First-principles data

tetragonal AgCuZnGeTe₄ [I4̄, No. 82] / DFT-r2SCAN / shear modulus: 20 GPa / elastic modulus (E): 54 GPa
orthorhombic Na₄Al₃Si₃O₁₂(OCN) [Ccc2, No. 37] / DFT-r2SCAN / shear modulus: 30 GPa / elastic modulus (E): 78 GPa